orthorhombic Al6Fe5Mn (#65) by r2SCAN+DMFT at 600 K with a fixed double counting → change in resistivity ρ on lowering the assumed scattering rate from Γ to Γ/10 16 %, thermoelectric power factor S²σ of the paramagnetic phase at 600 K from DMFT 0.1 μW/(cm K²), paramagnetic-state electron thermal conductivity at 600 K from dynamical mean-field theory 13.7 W/(m·K)